Simulation summary

Q: What does r²SCAN+rVV10 give for monoclinic AgS$_{2}$O$_{6}$F$_{2}$ (silver(II) fluorosulfate) [P2$_{1}$/c] (remark: the magnetic order is undecided)?
A: The magnetic moment is 0.09 Bohr magnetons per atom.

Task: estimate the r²SCAN+rVV10 result for defect chalcopyrite cadmium indium telluride.
Answer: magnetic moment 0.00 Bohr magnetons per atom

Task: estimate the HSE06 result for orthorhombic Ra$_{3}$Ti$_{2}$O$_{7}$ (radium titanium oxide) [Fmm2].
Answer: magnetic moment 0.00 Bohr magnetons per atom

Task: estimate the HSEsol result for monoclinic CaYBiSe$_{4}$ (calcium yttrium bismuth selenide) [P2/m].
Answer: magnetic moment 0.00 Bohr magnetons per atom